Computed values

* CdCrSTe(112̄0) slab [P3m1, no. 156], film 7.6 angstroms in thickness: DFT-PBEsol ionization potential (IP) 4.65 eV
* rutile HfO₂(001) slab, film 6.4 angstroms in thickness: HSEsol ionization potential (IP) 7.64 eV
* GaSb(110) slab, film 13.0 angstroms in thickness: DFT-PBEsol ionization potential (IP) 4.48 eV; vs experiment: ionisation energy 4.76 eV (single crystal, (110) face, photoelectric threshold)
* CsGeBr₂Cl(010) slab [Cm, no. 8], film 8.0 angstroms in thickness: PBE+D3(BJ) ionization potential (IP) 5.89 eV